SnSSe, two-dimensional crystal, biaxial in-plane strain ε = +0.8% by DFT (PBEsol) → lowest optical phonon at the zone centre (negative if imaginary) 133.8 cm⁻¹
tetragonal Li2FeCoO4 (I-4m2, no. 119) by DFT (r2SCAN) (remark: doubtful: it includes the strain energy of another functional's geometry) → energy of formation -1.70 eV/atom